## Fe1 Ir3 in Pm-3m, no. 221, Ni_Fe center, 1/8 substitution
TASK results
DOS near EF (about ±0.4 eV): 0.854 states/eV per atom
spin polarization near the Fermi level: 6.09 %
net μ_spin per cell: 30.56 μ_B
highest spin magnetic moment among all atomic sites: 3.471 μ_B